First-principles data

* SiH2(OH)–GeH3 + H2O (aqueous Si–Ge cleavage assisted by NH3, SiGe cluster model), 3 further explicit waters, etchant at 1 mol/L, associative path: ωB97M-V/C-PCM//B3LYP-D4 (remark: this method missed its lab check; the change with temperature is unreliable; ωB97M-V's barriers for Ge and SiGe are far above those from measured etch rates) log10 of the per-bond transition state theory rate in s⁻¹ at 80 °C in 1 M etchant 3.5
* p(2×2) asymmetric-dimer reconstruction of clean Ge(100), Si atom (in I2Si; bonded to 2 I, and to Ge of the surface) of reacted SiI4 (split into I2Si (on Ge) and 2 × I (on Ge)), coverage 0.78 per nm²: r2SCAN+rVV10 (remark: other products may be lower) min. Si-I bond distance 2.71 angstrom, maximum Si–I bond length 2.74 angstrom, length of the Si-Ge bond to the substrate 2.48 angstrom, z coordinate relative to the highest non-hydrogen atom of the slab without adsorbate 2.0 angstrom
* O_i in a-In-Zn-O (In:Zn = 1:1), at a site where it rests at charge 0 as a peroxide ion, with O bonded to Zn at 1.99 Å, In at 2.13 Å, Zn at 2.46 Å, and O bonded to Zn at 1.94 Å, In at 2.42 Å: HSE06 (relaxed in HSE06) (remark: a learned potential made the glass; not checked against measurements, and a related check on crystals missed; one site in one model; a lower form of another sort isn't counted) trap depth E_c − E_t (0/-1) 0.47 eV, trap level E_t − E_v (0/-1) 1.49 eV
* a-InGaZnO (In:Ga:Zn = 1:1:4), O atom (neighbours Ga at 1.86 Å (which has 4 O), Zn at 1.93 Å (4 O), In at 2.13 Å (3 O); 2.64 Å from the defect) at an O vacancy (charge 0; the missing O was bonded to 1 In and 2 Zn; nearest metals Zn at 1.6 Å, Zn at 1.7 Å, In at 1.8 Å, Zn at 2.8 Å and In at 3.0 Å), 1 eV broadening, energy scale calibrated to ZnO's measured peak: LAK with a full core hole on r2SCAN geometries (remark: not checked against measurements; a learned potential made the glass) O K-edge XAS peak cross-section (1st of 2 peaks) 1.12 Mb, O K-edge absorption cross section at the 2nd of 2 peaks 0.40 Mb
* (2×2) reconstruction of clean GaAs(111)A, reaction Al(CH3)3(g) → Al(CH3)2* + CH3* (dissociative adsorption; Al(CH3)2 goes to the As atom and CH3 to the Ga atom) at two bonded surface atoms (bare Ga and bare As), 1.66 nm² cell: r2SCAN+rVV10 zero-point vibrational energy (ZPVE) correction to the barrier height, measured from the adsorbed state 0.00 eV, difference in zero-point energy between the transition state and the separated reactants 0.07 eV, ZPE(adsorbed state before reaction) − ZPE(separated reactants) 0.07 eV, change in zero-point energy from the separated reactants to the product 0.08 eV
* alpha-quartz GeO2, Ge vacancy, net spin 0 μB at charge -2 and 1 μB at charge -3, in a metastable form at charge -2: HISS (remark: a lower electronic state was found; one charge is never the lowest (negative U); an unsure charge correction; from an extrapolated curve; such values missed their lab check) Franck–Condon relaxation energy in charge state -3 after a vertical transition from charge state -2 1.11 eV
* β-Si3N4(0001) with F and NH coverages of 6.0 and 6.0 nm⁻², etch step (*N)2SiF2 + HF(g) + HF(g) → (*N)SiF3 + *NH + HF(g) (HF breaking the Si-N back bond, with a second HF as the proton's relay; once the site has reacted with 1 HF; the site also has a dative bond to *NH2), 1.50 nm² cell: r2SCAN+rVV10 ZPE correction to E_a (adsorbed state → TS) -0.04 eV, zero-point correction to the barrier measured from the separated reactants 0.11 eV, zero-point correction ΔE_ZPE to the adsorption energy of the co-adsorbed reactant pair 0.15 eV
* Al(CH3)2* + CuI* → Al(CH3)2I* + Cu* reaction on the θ phase of CuAl2, (101) surface, Al/Cu-terminated: harmonic transition-state theory on r2SCAN+rVV10//rev-vdW-DF2 (remark: the same calculation in rev-vdW-DF2 missed its lab check on barriers; an adsorbate has partly split) base-10 logarithm of the per-site reverse rate constant in s⁻¹ at 300 °C and unit coverages 8.8
* anatase-phase TiO2/GeO2 superlattice with (001) interfaces, 2 and 1 cation planes in turn, stress-free, space group C2/c, the ideal anatase cell's axes a ≤ b: DFT-LDA (remark: the same calculation in PBEsol on the r2SCAN+rVV10 structure missed its lab check) electronic dielectric constant along a 5.75, ion-clamped dielectric constant along b 5.75, optical-frequency dielectric constant for E ∥ c 5.59
* monoclinic ZrO2 (P21/c), Cl on O's site next to N on O's site, charge +1, spin 1/2, on the O site with 3 Zr at a mean 2.09 Å and the O site with 3 Zr at a mean 2.09 Å, about C1 symmetry: DD-PBE0 on HSE06 geometries (remark: this charge is never the stable one) summed spin population Σρ(Cl) 0.00 electrons, summed spin population Σρ(N) 0.85 electrons, summed spin population Σρ(O) 0.15 electrons, summed spin population Σρ(Zr) -0.01 electrons
* reaction Al(CH3)3* → Al(CH3)2* + CH3* on Al-terminated RuAl(100) precovered with 1.9 chd per nm², 1.61 nm² cell, chd: 1,3-cyclohexadiene: harmonic transition-state theory on RPBE//rev-vdW-DF2 log10 of the forward rate constant in s⁻¹ at 200 °C 4.8, log10 of the forward rate constant in s⁻¹ at 300 °C 6.3, log10 of the forward rate constant in s⁻¹ at 400 °C 7.3, log10 of the unblocked reaction probability per gas-surface encounter at 300 °C (no blocking by the layer) -11.5
* COOH on Mo(110) in the presence of preadsorbed EtCp (2.3 ligands/nm²), 1.75 nm² cell: RPBE//rev-vdW-DF2 (remark: the same calculation in rev-vdW-DF2 missed its lab check on clean surfaces; the clean surface's cell may differ in width) ΔE_ads relative to the clean surface (positive = weaker adsorption) 0.62 eV